Computed values

Crystal  Symmetry  Functional  ρ_calc [g/cc]  Formation energy ΔEcp relative to the most competing phases [meV/atom]  Atomization energy per atom [eV per atom]
cubic W7OsZn8Ba16O48  #225  DFT (r2SCAN)  7.69  0  5.69